Computed values

aqueous cleavage of the Si-O bond of Si(OH)2F-OSi(OH)3 (a cluster model of SiO2) by water (helped by acetic acid), 3 further explicit waters, etchant at 1 mol/L, associative path / ωB97M-V/SMD//B3LYP-D4 (remark: this method missed its lab check) / gas-phase electronic part of the Gibbs energy barrier at 25 °C: 104.5 kJ/mol / continuum solvation part of the Gibbs energy barrier at 25 °C: -33.3 kJ/mol / zero-point part of the Gibbs energy barrier at 25 °C: -16.1 kJ/mol / thermal enthalpy part of the Gibbs energy barrier at 25 °C: -0.2 kJ/mol / entropic (-TΔS) part of the Gibbs energy barrier at 25 °C: 0.4 kJ/mol
the aqueous oxidation of the Ge-H bond of GeH(SiH3)2-H (a cluster model of SiGe) by peracetic acid, 3 further explicit waters, etchant at 1 mol/L, one-step oxidation / ωB97M-V/SMD//B3LYP-D4 (remark: this method missed its lab check; B3LYP-D4 and ωB97M-V disagree, so the saddle may be misplaced; probably too high, as this functional overestimates saddles with a long O-O bond; ωB97M-V's barriers for Ge and SiGe are far above those from measured etch rates) / gas-phase electronic part of the Gibbs energy barrier at 25 °C: 95.8 kJ/mol / continuum solvation part of the Gibbs energy barrier at 25 °C: -8.6 kJ/mol / zero-point part of the Gibbs energy barrier at 25 °C: -4.1 kJ/mol / thermal enthalpy part of the Gibbs energy barrier at 25 °C: 2.7 kJ/mol / entropic (-TΔS) part of the Gibbs energy barrier at 25 °C: 45.9 kJ/mol
the aqueous cleavage of the Si-O bond of SiH(SiH3)2-OH (a cluster model of silicon) by HF with H3O⁺, 3 further explicit waters, etchant at 1 mol/L, its parts already together, associative path / ωB97M-V/SMD//B3LYP-D4 (remark: this method missed its lab check) / gas-phase electronic part of the Gibbs energy barrier at 25 °C: -24.5 kJ/mol / continuum solvation part of the Gibbs energy barrier at 25 °C: 13.4 kJ/mol / zero-point part of the Gibbs energy barrier at 25 °C: 2.4 kJ/mol / thermal enthalpy part of the Gibbs energy barrier at 25 °C: 1.0 kJ/mol / entropic (-TΔS) part of the Gibbs energy barrier at 25 °C: 50.7 kJ/mol
breaking of the In-As bond in a cluster model of InAs, In(OH)<sub>2</sub>(H<sub>2</sub>O)-AsH<sub>2</sub>, on reaction with HCl in the aqueous phase, 3 further explicit waters, etchant at 1 mol/L, its parts already together, a path on which the metal first binds the new group / ωB97M-V/SMD//B3LYP-D4 (remark: this method missed its lab check; the metal has fewer neighbors than in many solids, so may react far more easily than its film; the metal may hold too few waters; ωB97M-V's barriers on metals are below measured ones) / gas-phase electronic part of the Gibbs energy barrier at 25 °C: 142.1 kJ/mol / continuum solvation part of the Gibbs energy barrier at 25 °C: -34.1 kJ/mol / zero-point part of the Gibbs energy barrier at 25 °C: -11.8 kJ/mol / thermal enthalpy part of the Gibbs energy barrier at 25 °C: -3.8 kJ/mol / entropic (-TΔS) part of the Gibbs energy barrier at 25 °C: 9.9 kJ/mol
Si(SiH<sub>3</sub>)<sub>3</sub>–Br + HF reaction in water (Si–Br cleavage, cluster model of Si following a halogen etch), 1 further explicit water, etchant at 1 mol/L, associative path / ωB97M-V/SMD//B3LYP-D4 (remark: this method missed its lab check; rough, as its top isn't a saddle) / gas-phase electronic part of the Gibbs energy barrier at 25 °C: 283.8 kJ/mol / continuum solvation part of the Gibbs energy barrier at 25 °C: -251.2 kJ/mol / zero-point part of the Gibbs energy barrier at 25 °C: 10.1 kJ/mol / thermal enthalpy part of the Gibbs energy barrier at 25 °C: 1.6 kJ/mol / entropic (-TΔS) part of the Gibbs energy barrier at 25 °C: 38.0 kJ/mol
the aqueous cleavage of the Si-N bond of Si(NHSiH3)3-NH2 (a cluster model of silicon nitride) by water (helped by H3PO4), 3 further explicit waters, etchant at 1 mol/L, associative path / ωB97M-V/SMD//B3LYP-D4 (remark: this method missed its lab check; ωB97M-V's Si-N barriers are far below those from measured etch rates) / gas-phase electronic part of the Gibbs energy barrier at 25 °C: -33.8 kJ/mol / continuum solvation part of the Gibbs energy barrier at 25 °C: 90.2 kJ/mol / zero-point part of the Gibbs energy barrier at 25 °C: -3.7 kJ/mol / thermal enthalpy part of the Gibbs energy barrier at 25 °C: -1.8 kJ/mol / entropic (-TΔS) part of the Gibbs energy barrier at 25 °C: 3.0 kJ/mol
the aqueous cleavage of the Si-N bond of Si(NH2)3-NHSiH3 (a cluster model of silicon nitride) by acetic acid, 3 further explicit waters, etchant at 1 mol/L, associative path / ωB97M-V/SMD//B3LYP-D4 (remark: this method missed its lab check; probably overstates the barrier, as another protonated group would leave first; ωB97M-V's Si-N barriers are far below those from measured etch rates) / gas-phase electronic part of the Gibbs energy barrier at 25 °C: 114.8 kJ/mol / continuum solvation part of the Gibbs energy barrier at 25 °C: -28.1 kJ/mol / zero-point part of the Gibbs energy barrier at 25 °C: -0.6 kJ/mol / thermal enthalpy part of the Gibbs energy barrier at 25 °C: -3.7 kJ/mol / entropic (-TΔS) part of the Gibbs energy barrier at 25 °C: 9.1 kJ/mol
oxidation of SiH(GeH<sub>3</sub>)(OH)–GeH<sub>3</sub> (SiGe model cluster) at the Si–Ge bond by CH3COOOH(aq), 3 further explicit waters, etchant at 1 mol/L, multistep oxidation / ωB97M-V/SMD//B3LYP-D4 (remark: this method missed its lab check; ωB97M-V's barriers for Ge and SiGe are far above those from measured etch rates) / gas-phase electronic part of the Gibbs energy barrier at 25 °C: 26.0 kJ/mol / continuum solvation part of the Gibbs energy barrier at 25 °C: -3.2 kJ/mol / zero-point part of the Gibbs energy barrier at 25 °C: 2.9 kJ/mol / thermal enthalpy part of the Gibbs energy barrier at 25 °C: 2.3 kJ/mol / entropic (-TΔS) part of the Gibbs energy barrier at 25 °C: 49.6 kJ/mol
Si–N bond-breaking reaction between OH⁻ and a cluster mimicking silicon nitride (Si(NH<sub>2</sub>)<sub>2</sub>F-NHSiH<sub>3</sub>) under aqueous conditions, 4 further explicit waters, etchant at 1 mol/L, associative path / ωB97M-V/SMD//B3LYP-D4 (remark: this method missed its lab check; ωB97M-V's Si-N barriers are far below those from measured etch rates) / gas-phase electronic part of the Gibbs energy barrier at 25 °C: -47.9 kJ/mol / continuum solvation part of the Gibbs energy barrier at 25 °C: 35.7 kJ/mol / zero-point part of the Gibbs energy barrier at 25 °C: 10.8 kJ/mol / thermal enthalpy part of the Gibbs energy barrier at 25 °C: -1.5 kJ/mol / entropic (-TΔS) part of the Gibbs energy barrier at 25 °C: 55.6 kJ/mol
the aqueous oxidation of the Ge-Si bond of Ge(GeH3)(SiH3)(OH)-SiH3 (a cluster model of SiGe) by H2O2, 3 further explicit waters, etchant at 1 mol/L, multistep oxidation / ωB97M-V/SMD//B3LYP-D4 (remark: this method missed its lab check; ωB97M-V's barriers for Ge and SiGe are far above those from measured etch rates) / gas-phase electronic part of the Gibbs energy barrier at 25 °C: -29.6 kJ/mol / continuum solvation part of the Gibbs energy barrier at 25 °C: 54.7 kJ/mol / zero-point part of the Gibbs energy barrier at 25 °C: 1.0 kJ/mol / thermal enthalpy part of the Gibbs energy barrier at 25 °C: -4.5 kJ/mol / entropic (-TΔS) part of the Gibbs energy barrier at 25 °C: 63.4 kJ/mol
aqueous cleavage of the Si-O bond of Si(OH)-O at a corner of the prism Si6O9, on the edge between its two triangles, whose other corners bear H (a cluster model of SiO2) by HF2⁻, 3 further explicit waters, etchant at 1 mol/L, associative path / ωB97M-V/SMD//B3LYP-D4 (remark: this method missed its lab check) / gas-phase electronic part of the Gibbs energy barrier at 25 °C: -79.5 kJ/mol / continuum solvation part of the Gibbs energy barrier at 25 °C: 60.3 kJ/mol / zero-point part of the Gibbs energy barrier at 25 °C: 10.4 kJ/mol / thermal enthalpy part of the Gibbs energy barrier at 25 °C: -3.2 kJ/mol / entropic (-TΔS) part of the Gibbs energy barrier at 25 °C: 64.7 kJ/mol
the aqueous cleavage of the Si-O bond of Si(OH)-O at a bridgehead of the cage Si(OSiH2O)3SiH (a cluster model of SiO2) by F⁻, 3 further explicit waters, etchant at 1 mol/L, associative path / ωB97M-V/SMD//B3LYP-D4 (remark: this method missed its lab check) / gas-phase electronic part of the Gibbs energy barrier at 25 °C: -117.3 kJ/mol / continuum solvation part of the Gibbs energy barrier at 25 °C: 93.6 kJ/mol / zero-point part of the Gibbs energy barrier at 25 °C: 14.4 kJ/mol / thermal enthalpy part of the Gibbs energy barrier at 25 °C: -5.7 kJ/mol / entropic (-TΔS) part of the Gibbs energy barrier at 25 °C: 70.9 kJ/mol
aqueous cleavage of the Hf-O bond of HfF3-OSi(OH)3 (a cluster model of a silicate of Hf) by acid hydrolysis with H3O⁺, 3 further explicit waters, etchant at 1 mol/L, hydrolysis / ωB97M-V/SMD//B3LYP-D4 (remark: this method missed its lab check; the metal has fewer neighbors than in many solids, so may react far more easily than its film; the metal may hold too few waters; ωB97M-V's barriers on metals are below measured ones; forms with a further bridge, which can be much lower, were left out) / gas-phase electronic part of the Gibbs energy barrier at 25 °C: 49.4 kJ/mol / continuum solvation part of the Gibbs energy barrier at 25 °C: -26.3 kJ/mol / zero-point part of the Gibbs energy barrier at 25 °C: 1.1 kJ/mol / thermal enthalpy part of the Gibbs energy barrier at 25 °C: -2.6 kJ/mol / entropic (-TΔS) part of the Gibbs energy barrier at 25 °C: 6.7 kJ/mol
Si–Si bond breaking by HCl attack on Si(SiH<sub>3</sub>)<sub>2</sub>(OH)-SiH<sub>3</sub> in water (cluster model for Si), 3 further explicit waters, etchant at 1 mol/L, its parts already together, direct path with no adduct / ωB97M-V/SMD//B3LYP-D4 (remark: this method missed its lab check) / gas-phase electronic part of the Gibbs energy barrier at 25 °C: 47.8 kJ/mol / continuum solvation part of the Gibbs energy barrier at 25 °C: 22.0 kJ/mol / zero-point part of the Gibbs energy barrier at 25 °C: 1.0 kJ/mol / thermal enthalpy part of the Gibbs energy barrier at 25 °C: 3.1 kJ/mol / entropic (-TΔS) part of the Gibbs energy barrier at 25 °C: 46.4 kJ/mol
the aqueous cleavage of the Sc-O bond of ScF2(H2O)-OSc(OH)2(H2O) (a cluster model of Sc2O3) by water, 3 further explicit waters, in pure water, hydrolysis / ωB97M-V/SMD//B3LYP-D4 (remark: this method missed its lab check; the metal has fewer neighbors than in many solids, so may react far more easily than its film; the metal may hold too few waters; ωB97M-V's barriers on metals are below measured ones; forms with a further bridge, which can be much lower, were left out) / gas-phase electronic part of the Gibbs energy barrier at 25 °C: 63.1 kJ/mol / continuum solvation part of the Gibbs energy barrier at 25 °C: -10.5 kJ/mol / zero-point part of the Gibbs energy barrier at 25 °C: 1.0 kJ/mol / thermal enthalpy part of the Gibbs energy barrier at 25 °C: -3.6 kJ/mol / entropic (-TΔS) part of the Gibbs energy barrier at 25 °C: 6.7 kJ/mol
the aqueous cleavage of the Si-C bond of SiF3-CH3 (a cluster model of a low-k organosilicate) by water, 3 further explicit waters, in pure water, associative path / ωB97M-V/SMD//B3LYP-D4 (remark: this method missed its lab check) / gas-phase electronic part of the Gibbs energy barrier at 25 °C: 168.1 kJ/mol / continuum solvation part of the Gibbs energy barrier at 25 °C: -59.9 kJ/mol / zero-point part of the Gibbs energy barrier at 25 °C: -1.4 kJ/mol / thermal enthalpy part of the Gibbs energy barrier at 25 °C: -2.4 kJ/mol / entropic (-TΔS) part of the Gibbs energy barrier at 25 °C: 48.4 kJ/mol
aqueous cleavage of the Ge-S bond of Ge(OH)3-SGeH3 (a cluster model of sulfur-passivated germanium) by HF, 3 further explicit waters, etchant at 1 mol/L, associative path / ωB97M-V/SMD//B3LYP-D4 (remark: this method missed its lab check; a lower path may exist) / gas-phase electronic part of the Gibbs energy barrier at 25 °C: 33.9 kJ/mol / continuum solvation part of the Gibbs energy barrier at 25 °C: 6.0 kJ/mol / zero-point part of the Gibbs energy barrier at 25 °C: -6.2 kJ/mol / thermal enthalpy part of the Gibbs energy barrier at 25 °C: 3.7 kJ/mol / entropic (-TΔS) part of the Gibbs energy barrier at 25 °C: 42.5 kJ/mol
the aqueous cleavage of the Si-O bond of Si(CH3)3-OSi(OH)3 (a cluster model of a silylated oxide or low-k film) by HF, 3 further explicit waters, etchant at 1 mol/L, associative path / ωB97M-V/SMD//B3LYP-D4 (remark: this method missed its lab check) / gas-phase electronic part of the Gibbs energy barrier at 25 °C: 61.1 kJ/mol / continuum solvation part of the Gibbs energy barrier at 25 °C: -23.3 kJ/mol / zero-point part of the Gibbs energy barrier at 25 °C: 17.2 kJ/mol / thermal enthalpy part of the Gibbs energy barrier at 25 °C: -2.9 kJ/mol / entropic (-TΔS) part of the Gibbs energy barrier at 25 °C: 60.2 kJ/mol
reaction of the HF<sub>2</sub>⁻ anion with Si(OSiH<sub>3</sub>)(OH)F–OSiH<sub>3</sub> (model compound for SiO<sub>2</sub>) that cleaves the Si–O linkage in water, 3 further explicit waters, etchant at 1 mol/L, associative path / ωB97M-V/SMD//B3LYP-D4 (remark: this method missed its lab check) / gas-phase electronic part of the Gibbs energy barrier at 25 °C: -85.2 kJ/mol / continuum solvation part of the Gibbs energy barrier at 25 °C: 55.7 kJ/mol / zero-point part of the Gibbs energy barrier at 25 °C: 14.1 kJ/mol / thermal enthalpy part of the Gibbs energy barrier at 25 °C: -2.0 kJ/mol / entropic (-TΔS) part of the Gibbs energy barrier at 25 °C: 59.5 kJ/mol
breaking of the Ga-As bond in a cluster model of GaAs, GaCl<sub>2</sub>(H<sub>2</sub>O)-AsH<sub>2</sub>, on reaction with HBr in the aqueous phase, 3 further explicit waters, etchant at 1 mol/L, its parts already together, a path on which the metal first binds the new group / ωB97M-V/SMD//B3LYP-D4 (remark: this method missed its lab check; the metal has fewer neighbors than in many solids, so may react far more easily than its film; the metal may hold too few waters; ωB97M-V's barriers on metals are below measured ones) / gas-phase electronic part of the Gibbs energy barrier at 25 °C: -66.6 kJ/mol / continuum solvation part of the Gibbs energy barrier at 25 °C: 68.6 kJ/mol / zero-point part of the Gibbs energy barrier at 25 °C: -7.3 kJ/mol / thermal enthalpy part of the Gibbs energy barrier at 25 °C: 2.1 kJ/mol / entropic (-TΔS) part of the Gibbs energy barrier at 25 °C: 50.4 kJ/mol
the aqueous cleavage of the Ge-F bond of [GeF4-F]⁻ by OH⁻, 3 further explicit waters, etchant at 1 mol/L, associative path / ωB97M-V/SMD//B3LYP-D4 (remark: this method missed its lab check; continuum solvation is poor at so high a charge) / gas-phase electronic part of the Gibbs energy barrier at 25 °C: 37.0 kJ/mol / continuum solvation part of the Gibbs energy barrier at 25 °C: 28.6 kJ/mol / zero-point part of the Gibbs energy barrier at 25 °C: -3.4 kJ/mol / thermal enthalpy part of the Gibbs energy barrier at 25 °C: -0.5 kJ/mol / entropic (-TΔS) part of the Gibbs energy barrier at 25 °C: -0.3 kJ/mol
oxidation of the Ge–Ge bond in the Ge model cluster Ge(GeH<sub>3</sub>)(OH)<sub>2</sub>-GeH<sub>3</sub> by aqueous Cl<sub>2</sub>, 3 further explicit waters, etchant at 1 mol/L, one-step oxidation / ωB97M-V/SMD//B3LYP-D4 (remark: this method missed its lab check; ωB97M-V's barriers for Ge and SiGe are far above those from measured etch rates) / gas-phase electronic part of the Gibbs energy barrier at 25 °C: -1.3 kJ/mol / continuum solvation part of the Gibbs energy barrier at 25 °C: 20.1 kJ/mol / zero-point part of the Gibbs energy barrier at 25 °C: 8.6 kJ/mol / thermal enthalpy part of the Gibbs energy barrier at 25 °C: -1.8 kJ/mol / entropic (-TΔS) part of the Gibbs energy barrier at 25 °C: 60.4 kJ/mol
the aqueous cleavage of the B-O bond of B(OH)F-OSi(OH)3 (a cluster model of borosilicate glass) by HF2⁻, 3 further explicit waters, etchant at 1 mol/L, associative path / ωB97M-V/SMD//B3LYP-D4 (remark: this method missed its lab check) / gas-phase electronic part of the Gibbs energy barrier at 25 °C: 5.4 kJ/mol / continuum solvation part of the Gibbs energy barrier at 25 °C: 42.2 kJ/mol / zero-point part of the Gibbs energy barrier at 25 °C: 4.9 kJ/mol / thermal enthalpy part of the Gibbs energy barrier at 25 °C: -1.7 kJ/mol / entropic (-TΔS) part of the Gibbs energy barrier at 25 °C: 3.4 kJ/mol
aqueous oxidation of the Si-Si bond of Si(OH)-Si across the dimer of a nine-atom cage cut from Si(100) and capped with H (a cluster model of silicon) by peracetic acid, 3 further explicit waters, etchant at 1 mol/L, multistep oxidation / ωB97M-V/SMD//B3LYP-D4 (remark: this method missed its lab check) / gas-phase electronic part of the Gibbs energy barrier at 25 °C: 10.2 kJ/mol / continuum solvation part of the Gibbs energy barrier at 25 °C: 3.4 kJ/mol / zero-point part of the Gibbs energy barrier at 25 °C: 3.8 kJ/mol / thermal enthalpy part of the Gibbs energy barrier at 25 °C: -2.1 kJ/mol / entropic (-TΔS) part of the Gibbs energy barrier at 25 °C: 62.3 kJ/mol